r2SCAN+rVV10 predicts that an unsupported (001) nanosheet comprising 6 cationic layers of orthorhombic Pca21-Hf₀.₅Zr₀.₅O₂ (polar axis c, Hf and Zr in alternate planes, 1×2 cell, with 2 × (OH⁻ added on the positive face and H⁺ added on the negative face), doped with 2 Dy for Hf and 1 O vacancy per 53 Å² cell, dopants in the middle layers) (remark: not checked against measurements; includes the doped film's leaving its phase; includes a move of the O vacancy to the surface) has a mean effective coordination number of Dy of 6.35, a mean bond length of Dy of 2.261 Å, a mean Bader charge of Dy of 2.11 e, a shortest distance from Dy to Dy of 3.76 Å, a shortest distance from Dy to O vacancy of 7.71 Å and a mean change in the bond vectors far from the dopants of 0.51 Å.